compound; case; theory; remark; lowest single-hop barrier (charge 0, the O-O bond passes to another pair of O) [eV]
O at an interstitial site in low-density amorphous InGaZnO4, ρ = 5.53 g cm⁻³; mean over sites; r²SCAN; "a learned potential made the glass; not checked against measurements; it may sooner change its charge at most sites; a lower hop is often missed"; 1.15